Simulation summary

Calculations on NaSrCaGeN3 (C2/c) with HSE06 yield a calculated band gap of 3.11 eV.
Calculations on Cs2N4O3 (No. 4) with r2SCAN+rVV10 yield a volume of 18.6 Å³ per atom.
With r2SCAN+rVV10, we obtain for SnHfS2 (No. 194) (remark: the magnetic order is undecided) a net magnetic moment of 0.16 μB per atom.
With G0W0@r2SCAN, we obtain for TiIn2Se5 (No. 2) an electrons' onset of fast impact ionisation by G0W0 of 2.7 eV, a holes' onset of fast impact ionisation by G0W0 of 2.5 eV, a lifetime of electrons 15 eV above the conduction bottom by G0W0 of 0.52 fs and a calculated band gap by G0W0, as the ionisation rates use it of 1.02 eV.
Calculations on CoTcSc2 (No. 225) with r2SCAN+rVV10 yield a net magnetic moment of 0.00 μB per atom.
With r2SCAN, we obtain for Ni4MgAs2 (No. 136) a density of 7.30 g/cm³, an energy above competing phases of 11 meV/atom, a cohesive energy of 4.05 eV/atom and a states at Fermi level of 0.50 per eV per atom.
With r2SCAN+U, we obtain for Cu2CdO4 (I41/a) a bulk modulus of 149 GPa.
Calculations on NiV3B5 (No. 63) with PBEsol yield a volume of 8.2 Å³ per atom.